bare W(110), surface W atom (bonded to H and 10 W, and to C and Al of the adsorbate; 0.2 Å above the adsorbate-free surface's top heavy atom) beside the adsorbed product of the step AlMe3 → AlMe2* + Me*, coverage 0.88 per nm² by PBEsol ΔSCF on r²SCAN+rVV10 geometries (remark: its lab check passed, but had no case like this; the product may have lower forms) → W 4f7/2 core-electron binding energy (CEBE) from E$_{F}$ on a scale anchored to one measured line 31.45 eV, W 4f7/2 core-level shift with respect to the substrate line 0.06 eV